DFT results

* AgCu2SbTe4 (space group I-42m), bismuth at the tellurium position, sublattice concentration 1/20: PBEsol substitution energy E_sub 0.72 eV
* ordered In0.5Al0.5S (space group C2): PBEsol formation enthalpy -0.75 eV/atom
* Cl2Co2O4Sr3, (101)-oriented film, ≈8 Å thick, Co → Fe substitution at the outermost Co sites: GAM magnetic moment 0.55 Bohr magnetons per atom
* CdZn2S3 (space group Cm), In substituting for Cd (site 2 of 2), 1 in 6: MACE-MPA-0 (machine-learned potential) substitution energy E_sub 0.24 eV
* La2Pd2AlGa3Ge2 (space group C2): vdW-DF-C09 (remark: doubtful: it includes the strain energy of another functional's geometry) mixing enthalpy with respect to Imm2 LaPdGa2Ge and Imm2 LaPdAl2Ge 6.551 meV atom⁻¹
* Pt2Pd7 intermetallic (space group P-62m), (10-10)-oriented surface, film thickness 19.7 Å: PBEsol workfunction 5.54 eV
* W3Al8 intermetallic (space group C2/m), (100)-oriented surface, film thickness 8.9 Å: LDA density of states within about 0.2 eV of the Fermi energy 0.588 states/eV per atom
* ordered Hg0.5Zn0.5Se0.25Te0.75 (space group P-4m2), antimony at the zinc position, sublattice concentration 1/8: BEEF-vdW (remark: doubtful: it includes the strain energy of another functional's geometry) substitution energy E_sub 1.83 eV